{"compound": "gas-phase ligand exchange Hf(N(CH3)2)3Cp + Si2H6 → HfH(N(CH3)2)2Cp + CH3N(CH3)SiH2SiH3", "method": "ωB97X-D3(BJ)", "Hf–H internuclear separation for the new bond in the first-listed product [Å]": 1.88, "Mayer bond order (MBO) of the newly formed Hf–H bond in the first product": 0.98, "Hirshfeld charge q(Hf) in the first product [e]": 0.54, "newly formed Si–N bond distance in product 2 [Å]": 1.72, "BO_Mayer(Si–N) of the new bond in product 2": 1.12, "reaction-site Si charge in product 2 (Hirshfeld partitioning) [e]": 0.26}